Task: estimate the r2SCAN result for W3B5 (P-62m).
Answer: volume per atom 9 Å3/atom

Q: What does HSEsol, of the electrons alone, at long wavelengths give for GaAlSb2 (P-4m2)?
A: The birefringence Δn is 0.002 and the RI is 3.422.

Q: What does r²SCAN+rVV10 give for Cs6SBr (22-1) (C2/m) (remark: perhaps lowered by a distortion)?
A: The specific surface energy is 0.1 J/m².

Q: What does HSE06 give for ordered InAs0.5P0.5 (P-4m2)?
A: The volume per atom is 27 Å3/atom.